Simulation summary

the reactant complex of the gas-phase oxidative addition Rh(EtCp) + SiH2Cl2 → Rh(SiH2Cl)(EtCp)Cl, triplet by ωB97X-D3(BJ) => Si-Cl bond length (bond that breaks during the reaction) 2.08 Å, bond order (Mayer) of the Si–Cl bond broken on going from reactants to products 1.08, Rh–Si distance (bond formed in the reaction) 2.29 Å, Mayer bond index of the Rh-Si bond that the reaction creates 0.85, Rh–Cl distance (bond formed in the reaction) 3.44 Å, Mayer bond index of the Rh-Cl bond that the reaction creates 0.06
gas-phase reaction GeCl3(Me-amd) → GeCl2(Me-amd) + Cl, Me-amd: N,N'-dimethylacetamidinato by PBE0-D3(BJ) => Ge-Cl bond length to the leaving ligand in the reactant 2.199 Å, sum of Wiberg-Mayer bond orders to the leaving ligand 0.75, relaxed force constant of the bond that breaks 186 N/m, Bader fragment charge of the leaving ligand before dissociation -0.59 e, bond snapping energy (electronic, unrelaxed fragments) 393 kJ mol⁻¹
bare Pt(111), reaction HfCpCl3 → C5H4Cl3Hf* + H* (by C-H scission; HfCpCl3 = trichloro(cyclopentadienyl)hafnium), 1.07 nm² cell by r2SCAN+rVV10 (remark: this method missed its lab check on barriers; its electronic state is in doubt) => activation barrier relative to the adsorbed state 0.71 eV, ΔE‡ relative to the separated reactants -1.28 eV
Au2Al in Pnma, geometry optimized at the r²SCAN level, axis convention b < a < c by r2SCAN + spin-orbit coupling + Boltzmann transport with a constant mean free path (remark: the same calculation in r2SCAN missed its lab check) => apparent carrier density 1/(e·abs(⟨RH⟩)) at 295 K 2.13 ×10²² cm⁻³, μH/λ at 295 K (mean free path λ in nm) 1.88 cm2/V·s
H_O in an amorphous-Al2O3 stack between W(110) electrodes carrying 6.2×10¹⁴ additional O per cm², 1.5 Å from the outermost atomic plane of the electrode at interface 1, coordinated by 1 Al and 3 W, 8.8×10¹³ cm⁻² by LAK (remark: one site in one model; the defect moves or rebonds away from this site; unstable Bader basins) => change in the electrode's Bader electron count caused by the defect 0.65, atoms-in-molecules (AIM) net charge on the hydrogen atom -0.65 e
CH3CHCH* dissociation to CH3CCH* + H* at the (0001) surface of cobalt by r2SCAN+rVV10//rev-vdW-DF2 (remark: not checked against measurements) => surface reaction energy ΔE, each adsorbate in its own cell -0.89 eV
gas-phase reaction NiMe2(cod) → NiMe2 + cod, cod: 1,5-cyclooctadiene by CCSD(T)//PBE0-D3(BJ) (remark: not checked against measurements; a ground state's spin is unsure; a large T1 diagnostic) => BDE_298 230.9 kJ mol⁻¹
yttrium-doped Hf0.5Zr0.5O2 in the polar Pca2_1 phase, Y on 12.5% of cation sites with compensating V_O on 3.12% of O sites, zero stress, one Hf14Zr14Y4O62 special quasirandom structure (SQS) by DFT-LDA (remark: not checked against measurements) => BH 222 GPa, Hill-averaged shear modulus 90 GPa